Calculated properties

Within DLPNO-CCSD(T)/CBS//B3LYP-D4 plus ωB97M-V/SMD solvation, the aqueous cleavage of the Si-N bond of SiF3-NHSiH3 (a cluster model of silicon nitride) by water (4 further explicit waters, in pure water, associative path) (remark: this method missed its lab check) is found to have a Gibbs free energy of the reactant complex relative to the separated reactants at 25 °C of 27.6 kJ mol⁻¹, a free-energy difference at 25 °C (first intermediate, an adduct, minus separated reactants) of 21.0 kJ mol⁻¹, a Gibbs free energy of the second intermediate (adduct) relative to the separated reactants at 25 °C of 22.4 kJ mol⁻¹, a ΔG(separated reactants → H-transfer TS3) at 25 °C of 23.2 kJ mol⁻¹, a Gibbs free energy of the third intermediate (adduct) relative to the separated reactants at 25 °C of -3.0 kJ mol⁻¹ and a free energy of the product complex with respect to the isolated reactants at 25 °C of -32.5 kJ mol⁻¹.
the dissociation of adsorbed Cp2MoH2 into adsorbed CpMoH2 and Cp on the Mo(321) surface bearing 10.8 H per square nanometre (lateral cell area: 1.67 nm²) was studied in harmonic transition-state theory on optB88-vdW//rev-vdW-DF2 (remark: the same calculation in rev-vdW-DF2 missed its lab check on clean surfaces' barriers; an adsorbate's ring lies on the surface, and has nearly left its metal; may be too fast, as any rise to the separated fragments isn't counted), where its decadic logarithm of the forward rate coefficient in s⁻¹ at 200 °C equals 12.6, its decadic logarithm of the forward rate coefficient in s⁻¹ at 300 °C equals 12.6 and its decadic logarithm of the forward rate coefficient in s⁻¹ at 400 °C equals 12.6.
An In atom (bonded to 5 O; to 6 O without the defect; 2.30 Å from the defect) at an O vacancy (charge +2; the missing O was bonded to 4 In; nearest metals In at 2.3 Å, In at 2.4 Å, In at 2.4 Å, Zn at 2.8 Å and In at 3.3 Å) in non-crystalline In–Ga–Zn oxide with [In]:[Ga]:[Zn] = 1:1:2 was studied in LAK on r2SCAN geometries (remark: such values missed their lab check, which had only other elements; a learned potential made the glass; includes a lasting rearrangement of the glass), where its C_Q (e²qQ/h) of ¹¹⁵In equals -170 MHz.
Within r2SCAN, a Cu interstitial complexed with an Y-on-Hf substitution in baddeleyite-type hafnium oxide (lowest-energy configuration for each charge state) (remark: not checked against measurements) is found to have a charge-state transition level (+/0) referenced to the VBM of 1.96 eV, a d(ET − EV)/dp, +1/0 level of -20 meV/GPa and a ∂(E_CBM − ε(+1/0))/∂P of 25 meV/GPa.